* (2,4-dimethylpentadienyl)(ethylcyclopentadienyl)ruthenium adsorbed on amorphous SiO2 with 4.1 OH per nm², adsorbed without dissociation, 0.69/nm²: rev-vdW-DF2//r²SCAN+rVV10 (remark: the same calculation in r2SCAN+rVV10 missed its lab check; one small patch, and a learned potential made the glass; the surface is metastable, as it has a lower form) adsorption energy, negative when adsorption is favourable -1.12 eV
* atomic Zn on Ir(111): RPBE//rev-vdW-DF2 (remark: the same calculation in rev-vdW-DF2 missed its lab check) surface binding energy of the adsorbate, E$_{b}$ (negative if bound) -1.26 eV, formation energy against Zn(s) -0.54 eV
* SiH4 adsorbed on 4H-SiC(0001), with one H on each top Si atom, coverage 1.02 per nm², intact: RPA+rSE@PBEsol//r²SCAN+rVV10 (remark: not checked against measurements) adsorption energy, negative when adsorption is favourable -0.12 eV
* RuF3 adsorbed on an aluminum-terminated RuAl(100) slab precovered with 7.4 carbon atoms per nm², 1.07 nm² of surface per periodic cell: RPBE//rev-vdW-DF2 (remark: the same calculation in rev-vdW-DF2 missed its lab check on clean surfaces; the surface itself rearranges; the layer rearranges into a lower form than its reference; the layer has a lower arrangement that the search missed; the search may have missed a lower arrangement of the layer) surface binding energy of the adsorbate, E$_{b}$ (negative if bound) -5.28 eV
* CH$_{3}$CH(CH$_{3}$)OH adsorbed on the (0001) face of ruthenium with an existing adlayer of 1.9 EtCp/nm², supercell area of 1.59 nm²: r²SCAN+rVV10//rev-vdW-DF2 (remark: the same calculation in rev-vdW-DF2 missed its lab check on clean surfaces) surface binding energy of the adsorbate, E$_{b}$ (negative if bound) -0.92 eV
* PH$_{3}$ on Al/Co-terminated CoAl(110): optB88-vdW//rev-vdW-DF2 (remark: the same calculation in rev-vdW-DF2 missed its lab check) surface binding energy of the adsorbate, E$_{b}$ (negative if bound) -1.62 eV
* SiMe3(OMe) adsorbed on bare Cu2O(111), adsorbed without dissociation, 0.81/nm²: r²SCAN+rVV10 (remark: not checked against measurements) adsorption energy, negative when adsorption is favourable -1.24 eV
* Sn(NMe2)4 adsorbed on bare Si0.5Ge0.5(100), with buckled dimers (p(2×2)), adsorbed without dissociation, 0.82/nm²: RPBE-D3//r²SCAN+rVV10 (remark: the same calculation in r2SCAN+rVV10 missed its lab check; one random arrangement of the alloy; at best metastable, as a reacted form is lower in r2SCAN+rVV10) adsorption energy, negative when adsorption is favourable -1.37 eV
* MoF$_{6}$ on Si-terminated h-MoSi$_{2}$(10$\bar{1}$1): r²SCAN+rVV10//rev-vdW-DF2 (remark: the same calculation in rev-vdW-DF2 missed its lab check; the surface itself rearranges) surface binding energy of the adsorbate, E$_{b}$ (negative if bound) -2.67 eV, E$_{f}$ [reference phases: Mo(s), HF(g), H$_{2}$(g)] -4.21 eV
* EtSH adsorbed on bare monoclinic HfO2(001), adsorbed without dissociation, 0.95/nm²: rev-vdW-DF2//r²SCAN+rVV10 (remark: not checked against measurements; the surface is metastable, as it has a lower form; at best metastable, as a reacted form is lower in r2SCAN+rVV10) adsorption energy, negative when adsorption is favourable -1.11 eV
* Si(OEt)4 adsorbed on Ge(100)-(2×1), with one Cl on each dimer atom, adsorbed without dissociation, 0.78/nm²: RPBE-D3//r²SCAN+rVV10 (remark: not checked against measurements) adsorption energy, negative when adsorption is favourable -0.52 eV
* AlMe2Cl adsorbed on bare θ-TaN(0001), ending in Ta, coverage 1.12 per nm², intact: RPA@PBEsol//r²SCAN+rVV10 (remark: not checked against measurements; counts from the monomer, though the vapour can be largely dimers; the surface is metastable, as it has a lower form; at best metastable, as a reacted form is lower in r2SCAN+rVV10) adsorption energy, negative when adsorption is favourable -2.00 eV
* MeOH adsorbed on a free monolayer of MoS2, adsorbed without dissociation, 0.72/nm²: RPA@PBEsol//r²SCAN+rVV10 (remark: not checked against measurements) adsorption energy, negative when adsorption is favourable -0.16 eV
* acetylacetone (enol) adsorbed on amorphous Si2N2O with 1.7 NH2, 3.4 OH and 3.4 NH per nm², coverage 0.85 per nm², intact: HSE06-D3//r²SCAN+rVV10 (remark: not checked against measurements; one small patch, and a learned potential made the glass; the surface is metastable, as it has a lower form) adsorption energy, negative when adsorption is favourable -0.87 eV
* Ni(PF3)4 adsorbed on Al/Ni-terminated NiAl(110) precovered with 12.2 Al per nm², 1.64 nm² cell: r²SCAN+rVV10//rev-vdW-DF2 (remark: the same calculation in rev-vdW-DF2 missed its lab check on clean surfaces) surface binding energy of the adsorbate, E$_{b}$ (negative if bound) -0.52 eV, change in adsorbate binding energy from the clean surface (positive = weakened, negative = strengthened) 0.00 eV
* HNMe2 adsorbed on diamond(100)-(2×1), with one H on each dimer atom, adsorbed without dissociation, 0.99/nm²: r²SCAN+rVV10 (remark: not checked against measurements) adsorption energy, negative when adsorption is favourable -0.30 eV
* SiBr$_{4}$ adsorbed on the clean Co(0001) surface, adsorbed without dissociation, 1.19/nm²: r²SCAN+rVV10 (remark: this method missed its lab check; at best metastable, as a reacted form is lower in r2SCAN+rVV10) adsorption energy, negative when adsorption is favourable -0.79 eV
* Ru(EtCp)2 adsorbed on bare RuO2(110), adsorbed without dissociation, 0.85/nm²: vdW-DF2 (remark: the same calculation in r2SCAN+rVV10 missed its lab check) adsorption energy, negative when adsorption is favourable -1.37 eV
* TiCl4 adsorbed on bare zinc-blende ZnS(110), adsorbed without dissociation, 0.82/nm²: RPBE-D3//r²SCAN+rVV10 (remark: the same calculation in r2SCAN+rVV10 missed its lab check) adsorption energy, negative when adsorption is favourable -0.48 eV
* CH$_{3}$CH(CH$_{3}$)OH/Rh(111): optB88-vdW//rev-vdW-DF2 (remark: the same calculation in rev-vdW-DF2 missed its lab check) surface binding energy of the adsorbate, E$_{b}$ (negative if bound) -0.90 eV, E$_{f}$ [CH$_{4}$(g)/H$_{2}$O(g)/H$_{2}$(g) reference] 1.22 eV
* HCl/W(110): rev-vdW-DF2 (remark: this method missed its lab check) surface binding energy of the adsorbate, E$_{b}$ (negative if bound) -0.34 eV
* AlCl3 adsorbed on Si(111), with one F on each top Si atom, coverage 0.87 per nm², intact: CCSD(T)-corrected RPA+rSE//r²SCAN+rVV10 (remark: not checked against measurements; an idealized termination; counts from the monomer, though the vapour can be largely dimers) adsorption energy, negative when adsorption is favourable -0.56 eV
* CH$_{3}$CH$_{2}$CH$_{3}$ on the Si-terminated (111) surface of CoSi$_{2}$: r²SCAN+rVV10//rev-vdW-DF2 (remark: the same calculation in rev-vdW-DF2 missed its lab check) surface binding energy of the adsorbate, E$_{b}$ (negative if bound) -0.30 eV, formation energy relative to CH$_{4}$(g) and H$_{2}$(g) 1.21 eV
* EtSH adsorbed on hydroxylated wurtzite ZnO(10-10), with 3.0 terminal OH, 3.0 bridging OH and 3.0 H2O per nm², adsorbed without dissociation, 0.75/nm²: RPBE-D3//r²SCAN+rVV10 (remark: not checked against measurements; at best metastable, as a reacted form is lower in r2SCAN+rVV10) adsorption energy, negative when adsorption is favourable -0.53 eV